* a-Ga₂O₃, Ga atom (neighbours O at 1.84, 1.85, 1.89 and 1.91 Å; nearest metal Ga at 3.11 Å; 3.72 Å from the defect) at an O vacancy holding one H (charge 0; as H on metal; the missing O was bonded to 3 Ga; nearest metals Ga at 1.8 Å, Ga at 2.2 Å, Ga at 2.2 Å, Ga at 3.0 Å and Ga at 3.2 Å): LAK on r2SCAN geometries (remark: a learned potential made the glass; this form is never the stable one in HSE06) local s spin magnetization inside the PAW sphere 0.002 electrons, atomic p spin population (PAW sphere) 0.000 electrons, net spin of d character in the atom's projector augmented-wave sphere 0.001 electrons
* polar orthorhombic (Pca21) ZrO₂ with Sr on 3.12% of the cation sites and compensating vacancies on 1.56% of the O sites, biaxially strained (+1%) (111) film, one Zr₃₁SrO₆₃ special quasi-random supercell, monodomain state, direction 1 the long axis and direction 3 the polar axis, with P measured from fluorite: DFT-PBEsol (remark: not checked against measurements) piezoelectric coefficient e33 -1.35 C/m2, piezoelectric coefficient e31 -1.62 C/m2, piezoelectric coefficient e32 -1.84 C/m2, piezoelectric coefficient e15 -0.31 C/m2, piezoelectric coefficient e24 0.70 C/m2
* amorphous TiO₂ surface with an OH density of 4.1 nm⁻², reaction C4H12NSi* + H2 → C4H13NSi + H* at a full inhibitor layer of bis(dimethylamino)dimethylsilane (bound by SiMe2(NMe2)2 + H* → SiC4H12N* + C2H7N; 2.0 per nm²), in-plane cell area 1.46 nm²: r2SCAN+rVV10 (remark: one patch of a glass that a learned potential made; the saddle covers only part of the step) Si–H separation at the saddle point for the bond that forms 1.77 Å, H–O separation at the saddle point for the bond that forms 1.08 Å, H-H separation in the transition state, bond broken in the reaction 1.23 Å, d_TS(Si–O) of the bond cleaved in the reaction 1.75 Å, lower bound on the saddle-point imaginary frequency 986 1/cm
* low-density a-InGaZnO₄ (ρ = 5.53 g/cm³), Zn atom (bonded to 4 O at 1.90 to 2.06 Å), defect-free quenched configuration #2: DFT-r2SCAN (remark: such values missed their lab check; a learned potential made the glass) QCC C_Q for Zn-67 -25.5 MHz, EFG asymmetry parameter η 0.89
* a free-standing (010) film of 6 cation layers cut from polar orthorhombic (Pca21) Hf0.5Zr0.5O2, polar axis c, Hf and Zr in alternate planes, with 1 H2O taken up on each face per 27 Å² cell: one-shot HSE06 on r2SCAN+rVV10 orbitals and geometries (remark: not checked against measurements) energy with respect to the bulk monoclinic (P21/c) phase and isolated H₂O at 0 K 282.6 meV per cation, ΔE_bulk of the parent phase relative to the m-phase (P21/c) 66.1 meV per cation
* CF₂O(a) → CFO(a) + F(a) on the Ir(111) facet: harmonic transition-state theory on RPBE//rev-vdW-DF2 (remark: the reactant is unbound in this method, so this means little) log10 of the forward rate constant in s⁻¹ at 200 °C 12.2, log10 of the forward rate constant in s⁻¹ at 300 °C 12.3, log10 of the forward rate constant in s⁻¹ at 400 °C 12.3
* Ni in Fm-3m, Mg on Ni's site at the 1/2⟨110⟩ edge dislocation, Burgers vector 1/2⟨110⟩, line along ⟨112⟩, glide plane (111), one defect per 8.7 Å of line: RPBE shortest interatomic distance to Mg at the core 2.5 Å, q_Löwdin(Mg) at the dislocation core 1.03 e, local magnetic moment of Mg at the dislocation core (Hirshfeld partitioning) 0.05 μB, core-centre distance of the minimum-energy site 2.9 Å, percentage excess in Voronoi volume at its preferred site in the pristine core 6.3 %
* Si0.5Ge0.5(100)-(2×1), with one F on each dimer atom, etch step (*Ge)2GeF2 → the surface without it + GeF2(g) (GeF2 leaving; once the site has reacted with 1 F2), 1.22 nm² cell: r2SCAN+rVV10 (remark: not checked against measurements; one random arrangement of the alloy) reaction energy with the products still adsorbed 1.38 eV